Computed values

r²SCAN gives the Mg-Pt-In compound Mg4Pt5In (#123) a reflectance (450 nm) of 56 %, a reflectance (550 nm) of 56 %, a reflectance (633 nm) of 62 % and a reflectance (650 nm) of 63 %. r²SCAN gives the La-Ag-Au compound La2Ag3Au2 (#12) a reflectance (450 nm) of 48 %, a reflectance (550 nm) of 50 %, a reflectance (633 nm) of 55 % and a reflectance (650 nm) of 56 %. r²SCAN predicts that gold bismuth antimonide (Au4BiSb) (#38) has a reflectance (450 nm) of 61 %, a reflectance (550 nm) of 61 %, a reflectance (633 nm) of 63 % and a reflectance (650 nm) of 63 %. r²SCAN gives the Mg-Pd-Au compound Mg2Pd2Au3 (#12) a reflectance (450 nm) of 52 %, a reflectance (550 nm) of 59 %, a reflectance (633 nm) of 63 % and a reflectance (650 nm) of 63 %. r²SCAN predicts that the Sr-Mg-Pt-Al compound Sr2MgPt3Al4 (#115) has a reflectance (450 nm) of 57 %, a reflectance (550 nm) of 66 %, a reflectance (633 nm) of 70 % and a reflectance (650 nm) of 71 %. r²SCAN predicts that CuPd2Te4 (C2/m) has a reflectance (450 nm) of 62 %, a reflectance (550 nm) of 73 %, a reflectance (633 nm) of 77 % and a reflectance (650 nm) of 78 %. r²SCAN gives the Zr-Ir-Au compound Zr6IrAu (#139) a reflectance (450 nm) of 54 %, a reflectance (550 nm) of 63 %, a reflectance (633 nm) of 64 % and a reflectance (650 nm) of 64 %. r²SCAN predicts that zirconium rhodium carbide (Zr2Rh6C) (#225) has a reflectance (450 nm) of 54 %, a reflectance (550 nm) of 49 %, a reflectance (633 nm) of 53 % and a reflectance (650 nm) of 54 %. r²SCAN gives the U-Pu-Ni-Pt compound UPuNiPt (#216) a reflectance (450 nm) of 57 %, a reflectance (550 nm) of 59 %, a reflectance (633 nm) of 60 % and a reflectance (650 nm) of 60 %. r²SCAN gives lanthanum palladium germanide (La2Pd3Ge3) (#59) a reflectance (450 nm) of 39 %, a reflectance (550 nm) of 39 %, a reflectance (633 nm) of 43 % and a reflectance (650 nm) of 45 %. r²SCAN gives La3Ni2Zn2Si4 (Immm) a reflectance (450 nm) of 40 %, a reflectance (550 nm) of 47 %, a reflectance (633 nm) of 48 % and a reflectance (650 nm) of 48 %. r²SCAN predicts that niobium gallium germanide (Nb5Ga2Ge) (#140) has a reflectance (450 nm) of 53 %, a reflectance (550 nm) of 54 %, a reflectance (633 nm) of 54 % and a reflectance (650 nm) of 54 %. r²SCAN predicts that lithium samarium germanide (LiSmGe) (#189) has a reflectance (450 nm) of 51 %, a reflectance (550 nm) of 50 %, a reflectance (633 nm) of 50 % and a reflectance (650 nm) of 50 %. r²SCAN predicts that titanium rhodium silicide (TiRh5Si) (#123) has a reflectance (450 nm) of 66 %, a reflectance (550 nm) of 55 %, a reflectance (633 nm) of 53 % and a reflectance (650 nm) of 54 %. r²SCAN predicts that the Ca-Rh-Zn compound Ca2RhZn3 (#166) has a reflectance (450 nm) of 56 %, a reflectance (550 nm) of 61 %, a reflectance (633 nm) of 63 % and a reflectance (650 nm) of 65 %. r²SCAN gives the Y-Pt-Al compound Y3PtAl5 (#189) a reflectance (450 nm) of 49 %, a reflectance (550 nm) of 54 %, a reflectance (633 nm) of 54 % and a reflectance (650 nm) of 54 %.